1. Zr2Ag2In3Sn in Fmmm: MS-PBEl density of states within about 0.4 eV of the Fermi energy 0.351 states/eV per atom